Calculated properties

Compound, Space group, Functional, Remark, Result
orthorhombic Sr2Zr2TeSe5, Amm2, DFT (PBE), doubtful, mean density of states in a window of roughly ±0.2 eV centred on E_F 0.207 states/eV per atom
orthorhombic ordered Ta0.5Nb0.5C, Pmm2, DFT-LDA, -, mean density of states in a window of roughly ±0.2 eV centred on E_F 0.780 states/eV per atom; Fermi velocity averaged over the Fermi surface 3.674 10⁵ m/s